reaction Zr(CH3)2Cp2* + H* → Zr(CH3)Cp2* + CH4* on Al-terminated D023-ZrAl3(110) by RPBE//rev-vdW-DF2 (remark: the barrier may be far too high, as the path may not begin at the reactant's lowest pose) → E_act vs. separately adsorbed reactants 1.12 eV
HfSiO4 [I41/amd], Co on Hf's site, in its lowest form at each charge by DFT-HSE06 (remark: the supercell may bias an open shell's anisotropy; not checked against measurements) → minimum principal component of the elastic dipole tensor for q = 0 (positive = expansive) -7.6 eV, P_2 (q = 0), elastic dipole tensor eigenvalue with P_1 ≤ P_2 ≤ P_3 (positive for expansion) -3.6 eV, maximum eigenvalue of the elastic dipole tensor P_ij for q = 0 (positive = expansive) -0.2 eV
antipolar Pbca phase of Hf0.5Zr0.5O2 with Ge and Ce substituted on 6.25% and 6.25% of the cation sites, respectively, fully relaxed Hf14Zr14Ge2Ce2O64 supercell, one special quasi-random structure by HSE06 on r²SCAN+rVV10 geometries (remark: not checked against measurements) → theoretical E_gap (counting any defect levels) 3.8 eV
NbC [Fm-3m], migration of the Ga interstitial by RPBE on r²SCAN geometries (remark: not checked against measurements; the ideal crystal is unstable in this method) → E_m (3D) 2.76 eV, solution energy at the highest saddle point, relative to bulk Ga 10.08 eV, ΔE (true interstitial − most stable form, on a host atom's site) 0.59 eV, direct interstitial hopping barrier (no intermediate substitutional configuration) 2.17 eV
vacant O site near the junction of HfSiO4 with the (001) surface of Si, d = 4.0 Å into a-HfSiO4 from interface #1, Si(001) (upper face)/HfSiO4, site CN = 2 (Hf) + 1 (Si) by TASK (remark: one site in one model; the same calculation in HSE06 missed its lab check) → (+1/0) charge transition level above the Si VBM 0.97 eV
Ta(NMe2)5 adsorbed on bare Ta(110), coverage 0.81 per nm², intact by rev-vdW-DF2 (remark: partly dissociated, with a bond stretched by over 18%; at best metastable, as a reacted form is lower in r2SCAN+rVV10) → shortest bond from adsorbate N to surface Ta 2.22 Å
pristine C54 TiSi2(001), C atom (in C9H24N3Ti; bonded to 3 H and N; C-N 1.44 Å) of reacted Ti(NEtMe)4 (split into C9H24N3Ti (on Si and Ti) and C3H8N (on Ti)), at a coverage of 0.64/nm² by PBEsol ΔSCF on r²SCAN+rVV10 geometries (remark: not checked against measurements; the thin slab distorts; the surface is metastable, as it has a lower form; other products may be lower) → core-level C 1s binding-energy shift (relative to C bonded to 3 H and N in gaseous Ti(NEtMe)4, a mean over 4 such atoms, after adding the adsorbate-free surface's work function) -1.14 eV
monoclinic HfO2 [P21/c], In on Hf's site next to a vacancy of O, in its lowest form at each charge by DFT-HSE06 (remark: not checked against measurements) → formation enthalpy change ΔH_f of the defect (q = -1, E_F = E_VBM) at -1.5% hydrostatic volumetric strain 23 meV, formation enthalpy change ΔH_f of the defect (q = -1, E_F = E_VBM) at +1.5% hydrostatic volumetric strain -23 meV, formation energy at -2% (001) biaxial strain relative to the unstrained crystal, charge state -1, Fermi level at the valence band maximum 35 meV, formation energy at +2% (001) biaxial strain relative to the unstrained crystal, charge state -1, Fermi level at the valence band maximum -61 meV, formation energy relative to the unstrained crystal at -1% strain under [100] uniaxial stress, charge -1, Fermi energy at the valence band edge 13 meV, formation energy relative to the unstrained crystal at +1% strain under [100] uniaxial stress, charge -1, Fermi energy at the valence band edge -19 meV
rhombohedral LaAlO3, Mg incorporated on the Al sublattice by DFT-r2SCAN → Bader charge of the Mg atom in charge state -1 1.74 e
amorphous In-Zn mixed oxide with a molar In-to-Zn ratio of 1:2, H atom (of a hydroxyl; nearest O at 1.060 and 1.42 Å; its O has Zn at 1.89 Å (which has 4 O), Zn at 1.94 Å (4 O), Zn at 2.05 Å (4 O)) at interstitial H (charge +1; as a hydroxyl; nearest metals Zn at 2.4 Å, Zn at 2.4 Å, Zn at 2.5 Å, Zn at 2.6 Å and In at 2.6 Å) by DFT-r2SCAN (remark: such values missed their lab check, which had only other elements; a learned potential made the glass) → C_Q (e²qQ/h) of ²H 0.092 MHz, quadrupolar asymmetry parameter η_Q 0.08
hexagonal La2O3(0001) with no adsorbates, etch step COF2(g) → COF (on 1 La and 1 O) + F (on 3 La), with the surface's La-O formed (COF2 breaking its C-F bond), A_cell = 1.20 nm² by r²SCAN+rVV10 (remark: not checked against measurements; the path starts from an adduct; the saddle covers only a later part of the step; the saddle covers only part of the step) → ΔE‡_rev 0.71 eV
hydroxylated α-Al2O3(0001) with 15.3 bridging OH/nm², reaction (O)2AlMe* + H2O → (O)2Al(OH)* + CH4 (co-reactant's ligand exchange; following O-H* + AlMe3 → O-AlMe2* + CH4 and then O-H* + O-AlMe2* → (O)2AlMe* + CH4; the grafted Al is bonded to two O and one OH of the surface), in-plane supercell area 1.37 nm² by transition-state theory on rev-vdW-DF2//r²SCAN+rVV10 (remark: r2SCAN+rVV10 missed its lab check on barriers) → log10 k_ads→TS (k in s⁻¹) at 300 °C 2.8, log10 k_ads→TS (k in s⁻¹) at 400 °C 4.2
H atom transfer from adsorbed CH2CH to the Al-terminated NiAl(100) surface, leaving CH2C* by r²SCAN+rVV10//rev-vdW-DF2 (remark: the same calculation in rev-vdW-DF2 missed its lab check) → activation energy from the adsorbed reactant 1.47 eV
HCOOH(ad) → CHOH(ad) + O(ad) on EtCp/Ir(111) (EtCp precoverage 1.2 × 10¹⁴ cm⁻²), slab cell with a surface area of 1.61 nm² by RPBE//rev-vdW-DF2 (remark: the clean surface's cell may differ in width) → transition-state energy relative to that on the clean surface, both referenced to the gas phase 0.03 eV
vacant O site near the junction of HfO2 with the (001) surface of Ge, 2.4 Å into the amorphous HfO2 from interface 1, the upper (001) face of Ge against HfO2, total charge +1, reaction: H in the O vacancy → the vacancy + H on a nearby anion by HISS (remark: one path at one site in one model; the vacancy has moved by the end; more than one step, with one saddle converged; a lower spin state wasn't relaxed; not checked against measurements) → activation energy for the reverse reaction, E_a,r 3.26 eV
interstitial H in amorphous In-Si-O with an In/Si atomic ratio of 5/1, simulation cell of 155 atoms, sample ID 4, Fermi level at the conduction band bottom, energies vs. ½H2 by DFT-HSE06 (remark: a learned potential made the glass; not checked against measurements; the trap may ionise in a larger cell; includes a lasting rearrangement of the glass) → lowest formation energy over all sites for a hydroxyl next to two trapped electrons at charge -1 0.02 eV
hydroxylated (101) surface of α-cristobalite SiO2, 4.9 OH nm⁻², all single silanols, reaction O-V(NEtMe)3* → O-V(NEtMe)(NMeCHMe)* + HNEtMe (hydrogen transfer between ligands; following O-H* + V(NEtMe)4 → O-V(NEtMe)3* + HNEtMe; the grafted V is bonded to one O of the surface), in-plane supercell area 1.63 nm² by ωB97M-V//r²SCAN+rVV10 with a CCSD(T) cluster correction (remark: not checked against measurements) → E_a 1.78 eV, E_b,rev referenced to the adsorbed products 1.10 eV, E_a,overall incl. desorption (largest energy increase from any state to a later one) 1.78 eV
2H-WSe2 (P63/mmc) substitutionally doped with vanadium to 6.7×10²⁰ cm⁻³ (4.17% of the tungsten sites), bulk layered structure, periodically repeated neutral impurities, r2SCAN+rVV10 lattice of the pure host, spin-orbit coupling not included by LAK on r²SCAN+rVV10 geometries (remark: not checked against measurements) → p/N_A 1
amorphous In-Ga mixed oxide with a molar In-to-Ga ratio of 1:5, Ga atom (bonded to 5 O; 3.62 Å from the defect) at an O vacancy (charge +2; the missing O was bonded to 3 Ga; nearest metals Ga at 1.6 Å, Ga at 2.0 Å, Ga at 2.1 Å, In at 2.9 Å and Ga at 3.6 Å) by HSE06 on r²SCAN geometries (remark: such values missed their lab check; a learned potential made the glass) → gallium-71 quadrupolar coupling C_Q -19.1 MHz
otherwise unpassivated GaN(10-10) surface, reaction SiH3* → SiH2* + H* (decomposition of an adsorbed fragment; the group's H moves to a surface Ga atom that is three or more bonds from its site, and its Si atom bonds to a surface N atom that is two bonds from its site) at two bonded surface atoms (Ga-H and N-SiH3), in-plane supercell area 1.32 nm² by r²SCAN+rVV10 (remark: this method missed its lab check on barriers) → E_a 1.35 eV, backward reaction barrier 0.70 eV
first intermediate in the cleavage of the Si–Ge bond of the SiGe cluster model Si(GeH3)2(OH)-GeH3 by NH2O⁻ in water, 3 further explicit waters, etchant at 1 mol/L, associative path; at this point: adduct by B3LYP-D4/C-PCM → Si–Ge(leaving group) distance 2.602 Å
reaction Ti(N(CH3)2)2Cl2* + SiCl3* → Ti(N(CH3)2)2Cl* + SiCl4* on Si/Ti-terminated Ti5Si3(0001) by harmonic transition-state theory on RPBE//rev-vdW-DF2 (remark: the program warned about an electronic state; the barrier may be far too high, as the path may not begin at the reactant's lowest pose; further bonds break past the saddle) → log10 of the forward rate constant in s⁻¹ at 200 °C, per site at unit coverages -8.6, log10 of the forward rate constant in s⁻¹ at 300 °C, per site at unit coverages -4.9, log10 of the forward rate constant in s⁻¹ at 400 °C, per site at unit coverages -2.3, log10 of the reverse rate constant in s⁻¹ at 300 °C, per site at unit coverages 2.0
AlN, complex of a native N interstitial and a native N interstitial, charge 0, C1 symmetry, local vibrational mode: the 3rd highest of 3 by DFT-r2SCAN → harmonic vibrational frequency 1061 1/cm, harmonic LVM frequency (defect nitrogen pair as ¹⁵N¹⁵N instead of ¹⁴N¹⁴N) 1042 1/cm, harmonic vibrational wavenumber after ¹⁴N → ¹⁵N isotopic substitution of one N atom 1.39 Å from the defect's N 1047 1/cm
monoclinic Ga2O3, Ta incorporated on the Ga sublattice, gallium site having 6 oxygen neighbours, mean distance 2.00 Å, excess of spin-up over spin-down worth 0 μB at charge +2 and 1 μB at charge +1 by DFT-HSE06 → total mass-weighted distortion ΔQ (+2/+1) 1.83 amu^½ Å, largest atomic displacement between the +2 and +1 charge states 0.14 Å
Si-N bond scission by aqueous H3PO4 in Si(NH2)2(OH)-NHSiH3 (a model cluster for Si3N4), no added explicit waters, c(etchant) = 1 mol dm⁻³, via an associative pathway by LC-ωPBE-D3(BJ)/SMD//B3LYP-D4 (remark: this method missed its lab check) → Gibbs free energy of the fourth transition state (Si-N bond cleavage) relative to the separated reactants at 25 °C -37.1 kJ mol⁻¹, free energy of the product complex with respect to the isolated reactants at 25 °C -77.0 kJ mol⁻¹
amorphous In-Ga-Zn-O (In:Ga:Zn = 1:1:4), O atom (neighbours Zn at 1.97 Å (which has 3 O), Ga at 1.97 Å (5 O), Zn at 2.03 Å (4 O), In at 2.19 Å (6 O); 2.66 Å from the defect) at an O vacancy with one H 3.4 Å away (charge -1; as H on metal; the missing O was bonded to 1 Ga and 2 Zn; the metals nearest to the vacant site are Zn at 1.6 Å, Zn at 1.7 Å, Zn at 2.1 Å, Zn at 2.2 Å and Zn at 3.3 Å) by LAK on r²SCAN geometries (remark: such values missed their lab check; a learned potential made the glass; it may ionize in a larger cell; metals trap two of the electrons, and in HSE06 such forms are almost never as stable as charge +1; includes a lasting rearrangement of the glass) → electric quadrupole coupling constant C_Q of the O-17 nucleus -2.39 MHz, quadrupolar asymmetry parameter η_Q 0.43
Si, complex of substitutional S and substitutional Se, total magnetization (μB): 0 for q = +2, 1 for q = +1 by DFT-r2SCAN (remark: such values missed their lab check) → photoluminescence linewidth at 0 K for recombination of a conduction-band electron with the defect in charge state +2 0.05 eV, photoluminescence linewidth at 0 K for recombination of a valence-band hole with the defect in charge state +1 0.05 eV
H elimination from adsorbed Nb(CH3)3Cl2 to adsorbed Nb(CH2)(CH3)2Cl2 on Si-terminated NbSi2(10-12) already carrying 9.8 H/nm², slab cell with a surface area of 1.53 nm² by rev-vdW-DF2 (remark: the surface itself rearranges; the layer rearranges into a higher form than its reference, and a lower one may exist) → C–H distance in the transition state, breaking bond 1.72 Å, rigid-slab imaginary frequency at the first-order saddle point, given as a positive number 753 1/cm, Q_ads^TS (Bader, net) -1.52 e, zero-point energy contribution to the forward activation barrier -0.13 eV
aqueous redox couple [MoOF(OH)3(H2O)]⁻/[MoF(OH)4(H2O)]⁻, written as [MoOF(OH)3(H2O)]⁻ + H⁺ + e⁻ ⇌ [MoF(OH)4(H2O)]⁻ by LC-ωPBE-D3(BJ)/SMD//B3LYP-D4 with no outer waters (remark: the same calculation in ωB97M-V/SMD missed its lab check; the method's mean absolute error on like measurements is 0.44 V) → standard electrode potential relative to the standard hydrogen electrode (SHE) -0.42 V
Si_1 on Zr(0001) by r²SCAN+rVV10 (remark: this method missed its lab check on barriers; the slab's magnetism may be an artefact) → E_d (hopping, easiest direction) 0.089 eV
(01-12) face of α-AlF3 after addition of one AlF3 formula unit, reaction Al(tfac)2* + F* + Htfac(g) → Al(tfac)3* + HF(g) (tfac = trifluoroacetylacetonate) at the added Al atom (originally bonded to 5 F), 1.92 nm² slab cell by HSE06-D3(BJ)//r²SCAN+rVV10 (remark: not checked against measurements; a state may be metastable) → ΔE of ligand uptake -0.08 eV
anatase TiO2 [I41/amd], Cr incorporated on the Ti sublattice, total magnetization (μB): 1 for q = +1, 2 for q = 0 by DFT-HSE06 → total mass-weighted distortion ΔQ (+1/0) 2.75 amu^½ Å, largest atomic displacement between the +1 and 0 charge states 0.25 Å